thermal ALD of Rh on Rh(111) from Rh(CH2CHCHCH2)Cp, then N2H4 (doses: 10 Pa for 2 s then 100 Pa for 10 s, with 5 s purges) was studied in a mean-field microkinetic model on rev-vdW-DF2 (worse than guessing on published processes) (remark: this model missed its lab check; the precursor already loosens a ligand as it lands; the model has no sink for the precursor's carbon, so any that stays limits growth; no growth of Rh, with solid C favoured; that may be false, as this functional puts deposition too far uphill; not yet steady), where its net growth per cycle (GPC) of Rh at 300 °C equals 0.00 atoms/nm².